Compound, Symmetry, System, Functional, Remark, Result
"amorphous multicomponent oxide with In, Ga and Zn cations in a mole ratio of 5:1:6", -, "O atom (bonded to 1 In and 3 Zn at 1.98 to 2.17 Å), defect-free, quenched sample 2", LAK on r²SCAN geometries, such values missed their lab check; a learned potential made the glass, nuclear quadrupole coupling constant C_Q of ¹⁷O -4.82 MHz
individual molybdenum atom adsorbed on the (0001) surface of cobalt under an equibiaxial compressive strain of 1.5%, -, -, RPBE, not checked against measurements, adatom migration barrier for hopping in the most favourable direction 0.294 eV
"amorphous multicomponent oxide with In, Ga and Zn cations in a mole ratio of 2:3:1", -, "Ga atom (with a share of the trapped electrons; neighbours O at 1.86, 1.92 and 1.94 Å; nearest metal In at 2.70 Å; 3.41 Å from the defect) at interstitial H (charge -1; as a hydroxyl; nearest metals Zn at 2.5 Å, Ga at 2.6 Å, In at 2.8 Å, In at 2.9 Å and In at 3.0 Å)", r²SCAN ΔSCF, "not checked against measurements; a learned potential made the glass; metals trap two of the electrons, and in HSE06 such forms are almost never as stable as charge +1; includes a lasting rearrangement of the glass; without the cell's charged background, about 0.2 eV higher per unit of positive charge", XPS chemical shift ΔEb of the Ga 2p level relative to its mean in the defect-free film -0.66 eV
gas-phase reaction [Zn(OiPr)2]2 → 2 Zn(OiPr)2, -, -, a collision-limit estimate on ωB97M-V//PBE0-D3(BJ), not checked against measurements, common logarithm of an upper bound on the high-pressure-limit rate constant in s⁻¹ at 200 °C 0.3; common logarithm of an upper bound on the high-pressure-limit rate constant in s⁻¹ at 300 °C 3.8; common logarithm of an upper bound on the high-pressure-limit rate constant in s⁻¹ at 400 °C 6.3
GaP, F-43m, "in tension along [110], other stresses relaxed", r2SCAN meta-GGA, -, interatomic distance of the most elongated Ga-P neighbor pair at 27.5% strain in tension 2.664 Å; interatomic distance of the most elongated Ga-P neighbor pair at 30% strain in tension 2.695 Å; interatomic distance of the most elongated Ga-P neighbor pair at 32.5% strain in tension 2.719 Å
diamond (C), -, Bi(C), HSE06 hybrid DFT, "spin-orbit coupling matters here, and is left out; not converged with the cell's size; the host's gap may be too narrow; this method missed its lab check", charge-state transition level (+/0) referenced to the VBM 4.57 eV; charge-state transition level (+/0) under the CBM 0.73 eV
diamond cubic Si, -, "Se(Si)-In(Si) complex, charge +1, atom: In with 3 Si at 2.50 Å and 1 Se at 2.77 Å, part of the defect", HSE06 ΔSCF on r²SCAN geometries, "such values missed their lab check, which had only other elements; one k-point can split like atoms by about 0.3 eV", ΔEB(In 3d) relative to In_Si (q = -1) 1.26 eV
reaction TiH(N(CH3)2)2Cl* → Ti(N(CH3)2)2Cl* + H* on Al-terminated Al3Ti(110), -, -, rev-vdW-DF2, -, length of the breaking Ti-H bond in the transition state 3.04 Å; magnitude of the TS imaginary frequency with the slab atoms held fixed 606 1/cm; net charge on the adsorbate at the saddle point (Bader partitioning) -1.82 e; ZPE correction to the forward barrier -0.10 eV
oxygen interstitial (O_i) in amorphous In-Zn oxide with In:Zn = 5:1, -, "at a site where it rests at charge 0 as a peroxide ion, with O bonded to Zn at 2.05 Å, In at 2.30 Å, In at 2.37 Å, and O bonded to In at 2.12 Å, In at 2.23 Å, In at 2.39 Å", r2SCAN meta-GGA, "a learned potential made the glass; not checked against measurements, and a related check on crystals missed; a single hole may be bound too weakly; one site in one model; includes a lasting rearrangement of the glass; in a larger cell the conduction band may take its electrons", charge-state transition level (-/2-) under the CBM -0.07 eV; charge-state transition level (-/2-) referenced to the VBM 0.94 eV
Si2N2O, Cmc2_1, "H(i)-Al(Si) complex, charge -1, spin 1/2, about C1 symmetry", PBEsol on HSE06 geometries, this charge is never the stable one, total spin-up minus spin-down population of the Al atoms 0.00 electrons; total spin-up minus spin-down population of the H atoms 0.81 electrons; total spin-up minus spin-down population of the N atoms 0.12 electrons; total spin-up minus spin-down population of the O atoms 0.06 electrons; total spin-up minus spin-down population of the Si atoms 0.01 electrons
zinc-blende GaAs, -, "Nb(Ga), neutral, 2 unpaired electrons, 1e20 defects/cm³", r²SCAN + T-matrix and Boltzmann transport, this method missed its lab check; leaves out scattering by the defect's spin or reorientation, average defect scattering rate of 0.5 THz phonons from the force-constant difference alone 0.026 ns⁻¹; average defect scattering rate of 1 THz phonons from the force-constant difference alone 0.52 ns⁻¹; average defect scattering rate of 1.5 THz phonons from the force-constant difference alone 4.1 ns⁻¹; average defect scattering rate of 2 THz phonons from the force-constant difference alone 28 ns⁻¹; average defect scattering rate of 3 THz phonons from the force-constant difference alone 22 ns⁻¹; average defect scattering rate of 4 THz phonons from the force-constant difference alone 2.3 ns⁻¹
a-Ta2O5 slab with 4.7 surface OH per nm², -, "MoOCl4 adsorbed, 1.27 nm² cell", rev-vdW-DF2//r²SCAN+rVV10, not checked against measurements; includes a surface proton's move; one patch of a glass that a learned potential made; the slab has a lower form, "molecular adsorption energy, E(surface + molecule) − E(surface) − E(molecule) -1.46 eV"
Zn-doped wurtzite GaN with 12.5% cation substitution and compensating N vacancies on 4.17% of N sites, -, "stress-free, one quasi-random Ga42Zn6N46 cell, uniform polarization reversal through the layered hexagonal structure", HSE06 on r²SCAN+rVV10 geometries, -, calculated bandgap energy (at the transition state) 1.20 eV
gas-phase reaction In(NH2) → In + NH2, -, -, a collision-limit estimate on PBE0-D3(BJ), not checked against measurements; spin-orbit coupling is treated only roughly, common logarithm of an upper bound on the high-pressure-limit rate constant in s⁻¹ at 200 °C -16.4; common logarithm of an upper bound on the high-pressure-limit rate constant in s⁻¹ at 300 °C -10.8; common logarithm of an upper bound on the high-pressure-limit rate constant in s⁻¹ at 400 °C -7.0
RuO4 adsorbed on the hydroxylated monoclinic ZrO2 (-111) surface (4.5 bridging OH/nm²), -, "coverage 0.75 per nm², intact", ωB97M-V//r²SCAN+rVV10, not checked against measurements; a bond of the surface opens, E_ads (negative for stable adsorption) -1.06 eV
added magnesium atom in densified amorphous SiO2, -, "charge +2, Fermi level at mid-gap, mean over cells' lowest sites", DD-PBE0 on r²SCAN geometries, not checked against measurements; the glass is a bond-switching model, dissolution energy with respect to a free Mg atom -3.07 eV
sapphire (Al2O3), -, "C(O), charge -1, spin 1/2, about C2 symmetry, nucleus: Al with 6 O at 1.86 to 1.96 Å, 4.67 Å from the atom with the most spin, mean of 2 alike", PBEsol on HSE06 geometries, -, ²⁷Al quadrupolar coupling constant 1.58 MHz; site spin magnetisation (Voronoi-cell integration) 0.004 electrons
Mo(110) with 8.0 F/nm² on the terrace, -, "etch step *MoOF + *F → MoOF2(g) (the Mo is an adatom, and takes F from the terrace), 1.12 nm² cell", rev-vdW-DF2//r²SCAN+rVV10, not checked against measurements, reaction energy to the adsorbed product in its lowest form found 0.30 eV
F loss from ReF6⁺ to give ReF5⁺ in the gas phase, -, -, ωB97M-V//ωB97X-D3(BJ), not checked against measurements, ΔE of dissociation at 0 K 3.04 eV
2H-WSe2, -, Ba(W), r²SCAN+rVV10, -, "net atomic charge of Ba from Bader analysis, defect charge state +1 1.15 e; net atomic charge of Ba from Bader analysis, defect charge state -1 1.10 e"
low-cristobalite SiO2(101) (single-silanol coverage: 4.9 nm⁻²), -, "band of the antisymmetric deformation of CH3 bonded to C (12 modes per cell) at the reacting site after the step O-H* + Mo(NtBu)2(NMe2)2 → O-Mo(NtBu)2(NMe2)* + HNMe2, 1.6 nm² cell", GGA-PBEsol, "not checked against measurements; the product may have lower forms; rough, from few k-points", sum of the two in-plane components of the infrared intensity per cell 39 km/mol
gaseous PbF3⁻, -, "singlet, anion of: lead trifluoride", ωB97X-D3(BJ), -, r(Pb-F) (center to ligand) 2.119 Å; F–Pb–F angle 97 °
cleavage of the Ge–O bond by aqueous OH⁻ in the GeCl3-OGeH3 cluster model of GeO2, -, "3 further explicit waters, etchant at 1 mol/L, associative path", LC-ωPBE-D3(BJ)/SMD//B3LYP-D4, this method missed its lab check, "ΔG(INT3, adduct) vs. separated reactants at 25 °C -38.0 kJ/mol; ΔG(TS4) vs. separated reactants (Ge–O cleavage, 25 °C) -24.6 kJ/mol; ΔG of the product complex vs. separated reactants (25 °C) -47.7 kJ/mol"
MoO(HCl)(NH2) adsorbed on Mo/N-terminated β-Mo2N(001), -, -, rev-vdW-DF2, "some starts fell apart, so it may be short-lived", adsorbate net charge from Bader charge analysis -0.56 e; adsorption-induced work function change at a coverage of one adsorbate per 1.08 nm² -0.60 eV; wavenumber of the stiffest harmonic adsorbate mode 3383 1/cm